tetragonal P42/nmc HfO2 with Al and Ta substituting 6.25% and 6.25% of the cations, respectively, clamped to the polar phase's (001) plane at 0% biaxial strain, in its own lowest orientation, one quasi-random Hf28Al2Ta2O64 cell by r2SCAN+rVV10 (remark: this method missed its lab check; the tetragonal cell is distorted, and is tetragonal only on average) → total energy relative to the ferroelectric orthorhombic (Pca2_1) film 33.0 meV per formula unit
antipolar orthorhombic (Pbca) ZrO2 with Ti on 12.5% of the cation sites, clamped to the polar phase's (111) plane at 0% biaxial strain, in its own lowest orientation, one quasi-random Zr28Ti4O64 cell by HSE06 on r2SCAN+rVV10 geometries (remark: not checked against measurements) → total energy relative to the ferroelectric orthorhombic (Pca2_1) film 7.3 meV per formula unit
polar orthorhombic ZrO2 (space group 29) with cation-site Zn at 3.12% and compensating O vacancies on 1.56% of the O sublattice, clamped to the polar phase's (001) plane at -2% biaxial strain, in its own lowest orientation, one quasi-random Zr31ZnO63 cell by LDA (remark: not checked against measurements) → total energy relative to the ferroelectric orthorhombic (Pca2_1) film -24.7 meV per formula unit
antipolar orthorhombic (Pbca) Hf0.5Zr0.5O2 doped with 3.12 cat.% Ba, charge-compensated by oxygen vacancies on 1.56% of the O sites, clamped to the polar phase's (111) plane at -3% biaxial strain, in its own lowest orientation, one quasi-random Zr16Hf15BaO63 cell by LDA (remark: not checked against measurements) → total energy relative to the ferroelectric orthorhombic (Pca2_1) film -35.0 meV per formula unit
Hf0.5Zr0.5O2 in the tetragonal P42/nmc structure with Zn replacing 3.12% of the cations, charge-balanced by vacancies on 1.56% of the O sites, clamped to the polar phase's (001) plane at -2% biaxial strain, in its own lowest orientation, one quasi-random Zr16Hf15ZnO63 cell by PBEsol (remark: the same calculation in r2SCAN+rVV10 missed its lab check) → total energy relative to the ferroelectric orthorhombic (Pca2_1) film 24.6 meV per formula unit
monoclinic Hf0.5Zr0.5O2, space group P21/c, doped with gallium (12.5% of cation sites) and containing 3.12% compensating oxygen vacancies, clamped to the polar phase's (111) plane at +2% biaxial strain, in its own lowest orientation, one quasi-random Hf14Zr14Ga4O62 cell by r2SCAN (remark: not checked against measurements; the polar phase is strongly distorted) → total energy relative to the ferroelectric orthorhombic (Pca2_1) film 2.3 meV per formula unit
Sn-doped orthorhombic Pbcn HfO2 with 6.25% of cation sites doped, clamped to the polar phase's (001) plane at -2% biaxial strain, in its own lowest orientation, one quasi-random Hf30Sn2O64 cell by LDA (remark: not checked against measurements) → total energy relative to the ferroelectric orthorhombic (Pca2_1) film 62.6 meV per formula unit
antipolar orthorhombic (Pbca) ZrO2 doped with 6.25 cat.% Ba, charge-compensated by oxygen vacancies on 3.12% of the O sites, clamped to the polar phase's (111) plane at +2% biaxial strain, in its own lowest orientation, one quasi-random Zr30Ba2O62 cell by LDA (remark: not checked against measurements; the polar phase is strongly distorted) → total energy relative to the ferroelectric orthorhombic (Pca2_1) film -0.7 meV per formula unit
antipolar orthorhombic (Pbca) ZrO2 co-doped with 6.25 cat.% La and 6.25 cat.% Nb, clamped to the polar phase's (001) plane at +2% biaxial strain, in its own lowest orientation, one quasi-random Zr28La2Nb2O64 cell by r2SCAN (remark: not checked against measurements) → total energy relative to the ferroelectric orthorhombic (Pca2_1) film -2.3 meV per formula unit
antipolar orthorhombic (Pbca) ZrO2 with Ca on 6.25% of the cation sites and compensating vacancies on 3.12% of the O sites, clamped to the polar phase's (001) plane at +2% biaxial strain, in its own lowest orientation, one quasi-random Zr30Ca2O62 cell by r2SCAN+rVV10 (remark: not checked against measurements; the polar phase is strongly distorted) → total energy relative to the ferroelectric orthorhombic (Pca2_1) film -35.8 meV per formula unit
polar orthorhombic ZrO2 (space group 29) with cation-site Ga at 12.5% and compensating O vacancies on 3.12% of the O sublattice, clamped to the polar phase's (111) plane at 0% biaxial strain, in its own lowest orientation, one quasi-random Zr28Ga4O62 cell by r2SCAN (remark: not checked against measurements; the polar phase is strongly distorted; the best-oriented polar phase is strongly distorted) → total energy relative to the ferroelectric orthorhombic (Pca2_1) film -2.0 meV per formula unit
ZrO2 in the tetragonal P42/nmc structure with Sc replacing 12.5% of the cations, charge-balanced by vacancies on 3.12% of the O sites, clamped to the polar phase's (001) plane at 0% biaxial strain, in its own lowest orientation, one quasi-random Zr28Sc4O62 cell by PBEsol (remark: the same calculation in r2SCAN+rVV10 missed its lab check) → total energy relative to the ferroelectric orthorhombic (Pca2_1) film -5.4 meV per formula unit
polar orthorhombic ZrO2 (space group 29) with cation-site Ga at 6.25% and compensating O vacancies on 1.56% of the O sublattice, clamped to the polar phase's (111) plane at +1% biaxial strain, in its own lowest orientation, one quasi-random Zr30Ga2O63 cell by r2SCAN (remark: not checked against measurements) → total energy relative to the ferroelectric orthorhombic (Pca2_1) film 0.0 meV per formula unit
antipolar orthorhombic (Pbca) Hf0.5Zr0.5O2 doped with 12.5 cat.% Gd, charge-compensated by oxygen vacancies on 3.12% of the O sites, clamped to the polar phase's (111) plane at -2% biaxial strain, in its own lowest orientation, one quasi-random Hf14Zr14Gd4O62 cell by r2SCAN+rVV10 (remark: not checked against measurements) → total energy relative to the ferroelectric orthorhombic (Pca2_1) film 5.1 meV per formula unit
antipolar orthorhombic (Pbca) ZrO2 co-doped with 6.25 cat.% La and 6.25 cat.% Ta, clamped to the polar phase's (001) plane at +2% biaxial strain, in its own lowest orientation, one quasi-random Zr28La2Ta2O64 cell by LDA (remark: not checked against measurements) → total energy relative to the ferroelectric orthorhombic (Pca2_1) film -17.9 meV per formula unit
non-polar orthorhombic (Pbcn) HfO2 with N on 3.12% of the anion sites and compensating vacancies on 1.56% of the O sites, clamped to the polar phase's (001) plane at -2% biaxial strain, in its own lowest orientation, Hf32O61N2 cell by r2SCAN+rVV10 (remark: not checked against measurements) → total energy relative to the ferroelectric orthorhombic (Pca2_1) film 60.0 meV per formula unit